Q: What does ωB97M(2)//PBE0-D3(BJ) give for the gas-phase reaction BH2Br → BH + HBr (remark: not checked against measurements; the saddle lies below the separated products)?
A: The activation enthalpy at 298 K (one step) is 426.8 kJ/mol.

Q: What does r2SCAN-D4//PBE0-D3(BJ) give for the gas-phase reaction TeH(hmds) → Te + SiMe3(NHSiMe3) (hmds: bis(trimethylsilyl)amido) (remark: not checked against measurements; the products need a change of spin)?
A: The activation enthalpy at 298 K (one step) is 128.5 kJ/mol.